Simulation summary

scalar-relativistic PBE0 predicts that a neutral Co atom interacting with a neutral Pd atom in vacuum (lowest electronic state found, relative to the separate atoms) (remark: not checked against measurements) has an interatomic potential at 0.3 Å of 7937.1 eV, an interatomic potential at 0.35 Å of 5331.7 eV, an interatomic potential at 0.4 Å of 3699.1 eV, an interatomic potential at 0.45 Å of 2649.2 eV, an interatomic potential at 0.5 Å of 1947.8 eV and an interatomic potential at 0.6 Å of 1027.7 eV.
r²SCAN with HSE06 band edges gives Sb_B in cubic BN (remark: the host's gap may be too narrow) a donor level (+1/0) above Ev of 4.77 eV and a donor level (+1/0) below Ec of 1.02 eV.
HSE06 on r²SCAN+rVV10 geometries gives Si-substituted perovskite BaTiO₃ (1 Si on Ti sites per 8 formula units) (stress-free, space group Cm) (remark: not checked against measurements; functionals give different space groups) a computed bandgap energy of 3.39 eV.
rev-vdW-DF2 gives the reaction chain-C6* → CCCCC* + C* on Co/Si-terminated CoSi(100) (chain-C6: a chain of bare carbon atoms) (remark: the barrier may be far too high, as the path may not begin at the reactant's lowest pose) a dTS(C–C) of the breaking bond of 2.30 Å, an imaginary frequency of the transition state (magnitude, rigid slab) of 282 1/cm, a total net Bader charge of the adsorbed species in the TS geometry of -3.82 e and a zero-point energy correction to the forward activation energy of -0.07 eV.
r²SCAN with semicore states gives a Zn atom (bonded to 4 O at 1.91 to 2.09 Å) in amorphous phase of In-Ga-Zn-O with 1:1:2 cation stoichiometry (defect-free, quenched sample 5) (remark: such values missed their lab check; a learned potential made the glass) an electric quadrupole interaction constant C_Q(⁶⁷Zn) of -23.0 MHz.
r²SCAN+rVV10 gives the reaction Si2H6(g) → Si2H5* + H* (dissociative adsorption; Si2H5 goes to the Si atom and H to the As atom) at the two atoms of one dimer (bare Si and bare As) on unpassivated, adsorbate-free Si(001) surface, 2×1 (2.36 nm² cell) (remark: its electronic state is in doubt) a ZPE contribution to the overall reaction energy, from the separated reactants to the product of 0.03 eV.
RPBE predicts that fcc Cu(111) / ≈10 Å melt-quenched a-Ta₂ON / fcc Cu(111) (the lowest in energy of 3 small samples, listed from the bottom up, close-packed rows parallel, the two leads twinned) (remark: the same calculation in r2SCAN missed its lab check; a learned potential made the glass) has an unrelaxed work of separation at the weakest rigid cut of 2.06 J/m^2, a W_sep (relaxed) at the weakest rigid cut of 1.82 J/m^2, a rigid work of separation between the lower Cu and the Ta₂ON of 2.71 J/m^2 and a rigid work of adhesion of the Ta₂ON/top Cu interface of 3.56 J/m^2.
r2SCAN meta-GGA gives a vacancy of N in beta-Si3N4 (P63/m) (charge +1, on the N site with 3 Si at 1.73 Å) (remark: such values missed their lab check) a ΔEB(N 1s) relative to the perfect crystal (initial state, mean of 2 atoms 2.8 Å from the defect centre, 3rd highest value among 3 kinds of site there) of 0.62 eV, a N 1s binding-energy shift from the defect-free crystal in the initial-state approximation (average of 6 atoms 2.8 Å from the defect center, 2nd highest shift of 3 distinct groups at that distance) of 0.76 eV and an initial-state N 1s core-level binding energy shift relative to pristine bulk, averaged over 3 atoms at 2.8 Å from the defect center (highest value among 3 inequivalent site types at that distance) of 0.85 eV.
ωB97M-V/SMD//B3LYP-D4 with 12 explicit outer waters predicts that the aqueous equilibrium [Cu(H2O)4]⁺ + NH2OH ⇌ [Cu(NH2OH)(H2O)3]⁺ + H2O (ligand, in any protonation state: hydroxylamine) (remark: this method missed its lab check; the method's mean absolute error on like measurements is 1.8 log units) has a log K for binding at 25 °C of 5.3 and a standard Gibbs free energy of reaction at 25 °C of -30.2 kJ/mol.
r2SCAN meta-GGA predicts that an unsupported 0.46-nm-thick nanosheet with (111) faces, made of AlMo₃ (No. 223) (7 atomic layers, both faces Al-terminated) has a relaxed interlayer distance between layers 1 and 2 from the top of 0.794 Å, a relaxed interlayer distance between layers 2 and 3 from the top of 0.151 Å and a relaxed interlayer distance between layers 3 and 4 from the top of 0.987 Å.
ωB97M-V//ωB97X-D3(BJ) gives the gas-phase dissociation Ge(OH)(Me-amd)⁺ → Ge(Me-amd)⁺ + OH (Me-amd: N,N'-dimethylacetamidinato) (remark: not checked against measurements) a ΔE of dissociation at 0 K of 2.22 eV.
ωB97X-D3(BJ) predicts that gaseous SiHClI2 (name: chlorodiiodosilane) has a q_Hirshfeld(Si) of 0.24 e, a q_Hirshfeld(H) of -0.05 e, a q_Hirshfeld(Cl) of -0.10 e and a Hirshfeld net atomic charge on each iodine of -0.05 e.
PBE0-D3(BJ)//ωB97X-D3(BJ) predicts that gaseous WSF2 (name: difluorosulfidotungsten) (remark: not checked against measurements) has a vertical ionisation energy (VIE) of 8.77 eV, an IP_ad of 8.67 eV, a vertical electron affinity (VEA) of 1.34 eV, an adiabatic electron affinity (AEA) of 1.66 eV and a VDE (anion) of 1.99 eV.
DFT (PBEsol) predicts that In₂LiRu (No. 225) (remark: not checked against measurements) has a specific Sharvin conductance, (001) plane of 0.776 ×10¹⁵ S/m², a specific Sharvin conductance, (110) plane of 0.762 ×10¹⁵ S/m², a specific Sharvin conductance, (111) plane of 0.751 ×10¹⁵ S/m² and an average Sharvin conductance per unit area over all plane orientations of 0.765 ×10¹⁵ S/m².
r2SCAN meta-GGA predicts that a nearest-neighbor Nᵢ–Nᵢ pair in baddeleyite-type HfO₂ (charge -2, at a 3-fold site of O, C1 symmetry, local vibrational mode: the only one, mainly a stretch of N-N) has a proportion of the vibrational mode's kinetic energy carried by the other atom of the defect's N pair of 0.51 and a kinetic energy distribution (KED) fraction for one of the two N atoms in the defect of 0.49.
r2SCAN meta-GGA gives Clᵢ in rutile O₂Sn (remark: a lower state may be missing) an unpaired-spin count for q = +3 of 0.0, an unpaired-spin count for q = +1 of 0.0, an unpaired-spin count for q = 0 of 1 and an unpaired-spin count for q = -1 of 0.0.
a collision-limit estimate on PBE0-D3(BJ) predicts that the gas-phase reaction RhI2 → RhI + I (remark: not checked against measurements; a ground state's spin is unsure; spin-orbit coupling is treated only roughly) has a log10(k∞,max/s⁻¹) at 200 °C of -5.8, a log10(k∞,max/s⁻¹) at 300 °C of -1.9 and a log10(k∞,max/s⁻¹) at 400 °C of 0.8.
binary-encounter-Bethe (BEB) theory on Hartree-Fock orbitals with an ωB97M-V threshold predicts that gaseous LuO (name: lutetium monoxide) (remark: not checked against measurements; Hartree-Fock's electronic state may differ from DFT's) has a total EI cross section (50 eV) of 6.30 Å², a total EI cross section (70 eV) of 6.55 Å², a total EI cross section (100 eV) of 6.43 Å², a total EI cross section (200 eV) of 5.41 Å², a total EI cross section (500 eV) of 3.59 Å² and a total EI cross section (1000 eV) of 2.39 Å².
r²SCAN-D4//ωB97X-D3(BJ) predicts that the gas-phase dissociative ionization e⁻ + SiH2(nPr) → SiH2⁺ + nPr + 2 e⁻ (remark: not checked against measurements) has a thermodynamic threshold (T = 0 K) of 11.62 eV.
RPBE gives Al replacing Ti at the (113) twin boundary in C54-phase TiSi₂ (one solute atom per 0.72 nm², with a the shortest axis and c the longest) (remark: not checked against measurements; the fracture surfaces are metastable) a change in ideal work of separation per segregant atom, Rice-Wang thermodynamic model, segregant at its most favourable site on either fracture surface (negative if embrittling) of -0.96 eV.
harmonic transition-state theory on RPBE//rev-vdW-DF2 predicts that dissociation of adsorbed CH₃NH₂ into adsorbed CH₂NH₂ and an adsorbed H atom on Si-terminated MnP-type RhSi(011) (axes b < a < c) has a log₁₀ of the forward rate constant kf (s⁻¹) at 200 °C of -4.3, a log₁₀ of the forward rate constant kf (s⁻¹) at 300 °C of -1.4, a log₁₀ of the forward rate constant kf (s⁻¹) at 400 °C of 0.6, a log₁₀(k_−1/s⁻¹), reverse step, per site with θ = 1 for each reacting adsorbate, T = 300 °C of 4.3 and a log10 of the reactive sticking probability at 300 °C of -11.6.
LDA on r²SCAN+rVV10 geometries predicts that a shorted metal-ferroelectric-metal structure of Pca2_1 Hf₀.₅Zr₀.₅O₂(001) with Ti-terminated TiN(111) as top and bottom electrodes (8 cation planes thick, ordered alloy, at -2% biaxial strain, rock-salt TiN strained to fit the film, abrupt single-domain model, polarization counted from cubic fluorite) (remark: the same calculation in HSE06 missed its lab check) has a Φn (P pointing away from the interface) of 0.82 eV, an n-type Schottky barrier with polarisation pointing towards the interface of 0.50 eV, an EF − EV at the interface that the polarisation points away from of 3.17 eV and a Schottky barrier for holes ΦBp (P toward the contact) of 3.49 eV.
RPBE//r²SCAN+rVV10 predicts that the etch reaction TiO2(s) + 4 CH3COOH(g) → Ti(CH3COO)4(g) + 2 H2O(g) of crystalline TiO₂ (P42/mnm) (remark: only r2SCAN+rVV10 has a lab check's verdict) has an overall ΔE per removed atom of 0.29 eV.
optB86b-vdW on r²SCAN geometries predicts that Au on Al's site in NiAl (Pm-3m) (remark: not checked against measurements) has a solution energy of Au relative to bulk Au and bulk Al of 1.30 eV.